{"compound": "Nb3Ta3As3SbP2", "space_group": "C2", "method": "HSE06 hybrid DFT", "TaNbAsP–TaNbAsSb mixing energy (Imm2 endmembers as reference) [meV/atom]": 44.95}
{"compound": "Nb3Ta3As3Sb2P", "space_group": "C2", "method": "r2SCAN+SOC", "remark": "doubtful: it includes the strain energy of another functional's geometry", "TaNbAsP–TaNbAsSb mixing energy (Imm2 endmembers as reference) [meV/atom]": 39.81}